Computed values

1. Ag<sub>3</sub>CuLa<sub>2</sub> (Fmmm, orthorhombic): DFT-r2SCAN reflectance (450 nm) 46 %, reflectance (550 nm) 57 %, reflectance (633 nm) 69 %, reflectance (650 nm) 72 %
2. InPtS (Pmn2<sub>1</sub>, orthorhombic): DFT-r2SCAN states at Fermi level with spin-orbit coupling 0.27 per eV per atom
3. Ag<sub>2</sub>MgSc<sub>8</sub> (C2/m, monoclinic): DFT-r2SCAN net magnetic moment 0.23 μB per atom
4. TaRb<sub>2</sub>I<sub>2</sub>Br<sub>4</sub> (Fmmm, orthorhombic): DFT-HSE06 calculated band gap 1.20 eV
5. KRhF4 (C2/c): DFT-r2SCAN electrons per atom (filled shells, K 3p) 6.0, band centre from the valence band top (filled shells, K 3p) -11.89 eV, electrons per atom (filled shells, Rh 4d) 7.1, band centre from the valence band top (filled shells, Rh 4d) -2.01 eV, electrons per atom (filled shells, F 2p) 5.6, band centre from the valence band top (filled shells, F 2p) -4.33 eV
6. Bi<sub>2</sub>Mg<sub>6</sub>PN (Fm-3m, cubic): DFT-r2SCAN mean Bader charge (Mg) 1.63 e, mean Bader charge (Bi) -2.26 e, mean Bader charge (P) -2.54 e, mean Bader charge (N) -2.70 e
7. Zn<sub>11</sub>Sc (I4<sub>1</sub>/amd, tetragonal): DFT-r2SCAN mean Bader basin volume (Sc) 13.6 Å³, mean Bader basin volume (Zn) 15.0 Å³
8. Ca<sub>4</sub>GeN<sub>4</sub> (P-1, triclinic): DFT-r2SCAN elastic constant (C44) 46.4 GPa, elastic constant (C55) 48.4 GPa, elastic constant (C66) 63.5 GPa, elastic constant (C14) -5.6 GPa, elastic constant (C15) 12.9 GPa, elastic constant (C16) -7.6 GPa
9. In<sub>4</sub>Pt<sub>3</sub>RhSr<sub>2</sub> (P-4m2, tetragonal): DFT-r2SCAN mean Bader basin volume (Sr) 19.4 Å³, mean Bader basin volume (Rh) 23.2 Å³, mean Bader basin volume (Pt) 28.8 Å³, mean Bader basin volume (In) 20.3 Å³
10. PtNaPS<sub>4</sub> (I4/mcm, tetragonal): DFT-HSE06 calculated least direct gap 2.88 eV, calculated band gap with spin-orbit coupling 2.61 eV, calculated least direct gap with spin-orbit coupling 2.85 eV
11. La<sub>3</sub>Te<sub>4</sub>Br (Pnma, orthorhombic): r²SCAN+rVV10 nearest neighbours (La–Br) 3.06 Å, nearest neighbours (La–Te) 3.28 Å
12. Co<sub>5</sub>Fe<sub>12</sub>Ce<sub>2</sub> (R-3m, rhombohedral): DFT-r2SCAN resistivity times mean free path along worst axis 18.4 ×10⁻¹⁶ Ω m², spin polarisation of current 77 %
13. MnRb<sub>2</sub>Br<sub>4</sub> (P2<sub>1</sub>/m, monoclinic): r²SCAN+U+rVV10 nearest neighbours (Mn–Br) 2.48 Å, nearest neighbours (Rb–Br) 3.39 Å
14. CuTi<sub>4</sub>Hf (P4/mmm, tetragonal): DFT-r2SCAN wavelength (dip in reflectance) 410 nm, reflectance (dip in reflectance) 46 %
15. ZrBiS<sub>2</sub> (R-3m, rhombohedral): DFT-r2SCAN unscreened plasma energy of free electrons 5.33 eV, least unscreened plasma energy over polarisations 4.30 eV, lowest plasmon 8.17 eV, plasmonic quality −ε1/ε2 at 633 nm 0.12, sunlight absorbed by an opaque piece 43 %, daylight through a 10 nm film 51 %
16. Np<sub>2</sub>O<sub>2</sub>BrCl (P4mm, tetragonal): r²SCAN+U energy above hull 5 meV/atom, density 8.70 g/cm³